Simulation summary

Compound & Space group & System & Method & Result \\
\hline
TaWSe3S & Pm & +0.75% biaxial strain in the (001) plane & rVV10 & V/N 21.5 Å³ per atom \\
CaO & P63/mmc & -0.75% isotropic strain within the (0001) plane & DFT-LDA & energy difference ΔE with respect to the unstrained lattice 1.409 meV atom⁻¹; average in-plane stress (σ_xx + σ_yy)/2 (tensile > 0) -2.359 GPa \\